r2SCAN+rVV10 with independent particles and HSE06's gap predicts that ThTiBr₈ (P-43m, no. 215) has an IPA optical dielectric constant of 3.20, a V_d of 14.9, a difference in optical absorption threshold between polarizations of 0.00 eV, a theoretical maximum solar cell efficiency for a film 500 nm thick of 0.4 % and an abs. coeff. (589 nm) of 0.00 per μm. r2SCAN+rVV10 predicts that TlCuHfS₃ (Cmcm, no. 63) has an enthalpy of formation of -1.17 eV per atom. DFT-PBE predicts that ScTcC2 (R-3m) has a density of 6.39 g/cm³, a formation energy with respect to competing phases of 192 meV atom⁻¹, a cohesive energy of the solid of 6.85 eV per atom and a total density of states (TDOS) at E_F of 0.28 per eV per atom. DFT-PBEsol gives BaPtBiAs (Cmcm, no. 63) a coherence length ξ of the defect-free superconductor of 545 nm, a λ × mean-squared phonon energy of 63 meV², a spread of SC gap Δ(k) over the FS of 74 %, an intrinsic London penetration depth of 63 nm and an ω_log of 8.5 meV. r2SCAN+rVV10 with independent particles and HSE06's gap, where absorption reaches 1 per μm gives Be₄SbI₅ (Pmm2, no. 25) (remark: 1.41 eV above the gap) a photon energy at which the absorption coefficient reaches 1 μm⁻¹ of 3.71 eV. DFT (r2SCAN) gives MgZnAs₄ (F222, no. 22) an enthalpy of formation of -0.29 eV per atom. DFT (r2SCAN) predicts that Ba₁₅Be₄O₁₂Te₇ (R-3m, no. 166) has a mean atomic volume of 28.8 Å^3/atom. DFT-PBE gives Na2CdPb (F-43m) an enthalpy of formation of -0.16 eV per atom. DFT-PBEsol gives HfO2 (P42/nmc) an average fractional linewidth Γ/ω at T = 300 K from the phonon BTE with PBEsol force constants of 6.8 %, a smallest eigenvalue of the κ_lat tensor at T = 300 K (PBEsol) of 3.54 W m-1 K-1, a PBEsol lattice thermal conductivity anisotropy κ_max/κ_min at 300 K of 1.3, a largest principal value of the PBEsol BTE lattice thermal conductivity tensor at 300 K of 4.44 W m-1 K-1, a PBEsol BTE phonon MFP at 50% thermal conductivity accumulation at 300 K of 1.8 nm and an average lattice thermal conductivity of the isotopically pure crystal at 300 K (BTE, PBEsol) of 4.14 W m-1 K-1. DFT (r2SCAN) predicts that Ti₃SnB₄ (P-6m2, no. 187) has an enthalpy of formation of -0.92 eV per atom. an optimally tuned hybrid with spin-orbit coupling gives MgZrN₂ (I4₁/amd, no. 141) a computed electronic band gap of 1.50 eV. an optimally tuned hybrid with spin-orbit coupling gives AuScS₂ (R-3m, no. 166) a computed electronic band gap of 2.53 eV.